Computed values

Within r²SCAN+rVV10, PaAgTe3 [Cmcm] is found to have a mean atomic volume of 29 Å^3/atom.
Li2Er8H8S9 [R3m] was studied in HSE (remark: 4f levels left out), where its computed Eg equals 2.4 eV.
Within r²SCAN+rVV10, the (101) surface plane of ZnRhY [Pnma] is found to have a specific surface energy of 1.6 J/m².
CO bound to the Zn atom in the +2% strained MgO(001) surface was studied in VASP (PBE-D3), where its binding energy Eb equals 0.174 eV.
RbAlH2P2O6 [P-3m1] was studied in r²SCAN, where its net spin moment equals 0.0 μ_B/atom.
Within GGA-PBEsol, SnCdPt2NdLaGe2 [Immm] is found to have a mean atomic volume of 22 Å^3/atom.
Within r²SCAN, NiY2BaO5 [Immm] is found to have an E_form of -3.1 eV/atom.
TlNa3I4 [Cmcm] was studied in r²SCAN+rVV10, where its volumetric mass density equals 4.69 g/cm³, its formation energy with respect to competing phases equals 16 meV atom⁻¹ and its cohesive energy per atom equals 2.71 eV/atom.
Pd3Li4H3 [P4/mmm] was studied in r²SCAN, where its E_form equals -0.4 eV/atom.
Within vdW-DF3-opt2, Ac2AsBr2 [P-3m1] is found to have a net spin moment of 0.0 μ_B/atom.
Within VASP (PBE) with the Peierls-Nabarro model, Mo–50W strained −0.5% glide, +1% normal is found to have a G of 142 GPa, a shear modulus ½(C_11 − C_12) of 158 GPa and a Peierls stress σP of 4.43 GPa.
Within our DFT code (PBEsol), Si: silicon with 2 C and 2 O added, structure b14e8a is found to have an E − E_initial of -0.13 eV.
Within vdW-DF3-opt2, RbCsF [P-3m1] is found to have an interlayer sliding barrier of 0.10 meV Å⁻² and an energy barrier for interlayer sliding at the more resistant gap if two exist of 0.34 meV Å⁻².
Within r²SCAN+rVV10, with faces that a learned potential relaxed and DFT didn't, Ba2Pt2BCl2 [I4/mmm] is found to have an E_f (5 nm NP, from slabs relaxed by MLIP, not DFT) of -1.537 eV/atom.
Within r²SCAN, hexagonal Laves phase Mn2Co3Ge [P63/mmc] is found to have a net spin moment of 2.1 μ_B/atom.
Within PET-MAD, the (20-21) surface of ScNi3Os3P4 [P-6] is found to have a transition-state energy ETS for dissociative adsorption of CO (ML force field for both relaxation and energies) of -0.15 eV, a non-dissociative CO adsorption energy for structures optimised and evaluated with a machine-learning interatomic potential of -2.94 eV and a dissociative adsorption energy of CO with fragments on neighboring sites, relaxed and evaluated with a machine-learned potential of -1.89 eV.